Computed values

BaNbP$_2$O$_8$ [No. 164], +3.38% shear strain between [0001] and [1-100]; TM (remark: doubtful: a missing or small moment may come from starting with too little spin, or none); density of states within about 0.4 eV of the Fermi level: 0.381 states/eV per atom
LaY2O4 [Cmcm], +0.75% biaxial strain in the (001) plane; HISS (remark: doubtful: the average over energy may be far from the value at the Fermi level itself, and can even change the other way); density of states within about 0.4 eV of the Fermi level: 0.131 states/eV per atom
Mn$_3$PtPdNi$_7$ [No. 47], at 6 GPa; LDA+SOC; density of states within about 0.4 eV of the Fermi level: 1.183 states/eV per atom; largest spin moment on one atom: 3.001 μB; largest orbital moment on one atom, in size: 0.034 μB
SrTi$_2$O$_4$ [No. 63]; r²SCAN; density of states within about 0.4 eV of the Fermi level: 0.416 states/eV per atom
Nb$_{10}$Si$_6$C [No. 162]; GGA-PBEsol; density of states within about 0.4 eV of the Fermi level: 0.473 states/eV per atom
NbPdSi [No. 62], +2% biaxial strain in the (001) plane; GGA-PBEsol; density of states within about 0.4 eV of the Fermi level: 0.564 states/eV per atom; energy relative to the unstrained cell: 12.14 meV/atom; mean in-plane stress, positive in tension: 6.474 GPa
MnPt$_2$Cd [No. 123]; HSE; density of states within about 0.4 eV of the Fermi level: 0.262 states/eV per atom; largest spin moment on one atom: 4.420 μB
Fe13Ge3 [Pm-3m]; HSE; density of states within about 0.4 eV of the Fermi level: 0.329 states/eV per atom; spin polarisation near the Fermi level: -29.15 %; largest spin moment on one atom: 3.103 μB
TiCo6Si5 [Cmmm]; r²SCAN; density of states within about 0.4 eV of the Fermi level: 0.357 states/eV per atom; spin polarisation near the Fermi level: 25.79 %; largest spin moment on one atom: 1.106 μB
BaSrMg$_2$Ag$_2$ [No. 42]; LAK; density of states within about 0.4 eV of the Fermi level: 0.619 states/eV per atom
EuHg [Pm-3m], started as Pnma; mBEEF (remark: doubtful); density of states within about 0.4 eV of the Fermi level: 1.993 states/eV per atom
W$_2$AuSe$_4$ [No. 227]; N12; density of states within about 0.4 eV of the Fermi level: 1.040 states/eV per atom
Cu$_4$Ga$_4$Se$_7$Te [No. 156]; rev-vdW-DF2; density of states within about 0.4 eV of the Fermi level: 0.542 states/eV per atom
Ba$_3$FeSb$_2$O$_6$ [No. 164]; LDA; density of states within about 0.4 eV of the Fermi level: 0.472 states/eV per atom; spin polarisation near the Fermi level: -51.67 %; largest spin moment on one atom: 3.453 μB
SnC$_9$Si$_2$ [No. 115], +2.4% uniaxial strain along [110]; r2SCAN-L; density of states within about 0.4 eV of the Fermi level: 0.035 states/eV per atom
FeCo$_2$Al$_3$ [No. 123]; r²SCAN; density of states within about 0.4 eV of the Fermi level: 0.496 states/eV per atom; spin polarisation near the Fermi level: -47.02 %; largest spin moment on one atom: 0.626 μB
TiPdGe [No. 62]; TPSS; density of states within about 0.4 eV of the Fermi level: 0.474 states/eV per atom
TiCrMo$_2$C$_2$N$_2$ [No. 164]; optPBE-vdW; density of states within about 0.4 eV of the Fermi level: 0.464 states/eV per atom; spin polarisation near the Fermi level: -1.69 %; largest spin moment on one atom: 0.484 μB
Ru$_4$Co$_4$Si$_3$Ge [No. 6]; GGA-PBEsol; density of states within about 0.4 eV of the Fermi level: 0.978 states/eV per atom; spin polarisation near the Fermi level: -1.69 %; largest spin moment on one atom: 0.115 μB
YIrAgAl$_5$ [No. 12], +1% uniaxial strain along [010]; GGA-PBEsol; density of states within about 0.4 eV of the Fermi level: 0.345 states/eV per atom; energy relative to the unstrained cell: 0.728 meV/atom; uniaxial stress, positive in tension: 1.156 GPa
HfZrTaO$_6$ [No. 107]; r²SCAN; density of states within about 0.4 eV of the Fermi level: 0.446 states/eV per atom
Fe$_3$Pt$_{12}$Cu [No. 123]; r2SCAN+rVV10 (remark: not the ground state); density of states within about 0.4 eV of the Fermi level: 0.750 states/eV per atom; spin polarisation near the Fermi level: -14.14 %; largest spin moment on one atom: 3.566 μB
Th3P4-type La$_3$Te$_4$, +2% uniaxial strain along [110]; HSE (remark: doubtful: the result may owe much to the strain of another method's geometry); density of states within about 0.4 eV of the Fermi level: 0.608 states/eV per atom
AlMo [No. 141]; HSE; density of states within about 0.4 eV of the Fermi level: 0.229 states/eV per atom; energy relative to the C2/m structure: -62.16 meV/atom